Computed values

Calculations on orthorhombic Fe3Ba4O10 in #64 with r2SCAN+U yield an average net Bader charge per Ba atom of 1.60 e, an average net Bader charge per Fe atom of 1.86 e and an average net Bader charge per O atom of -1.20 e.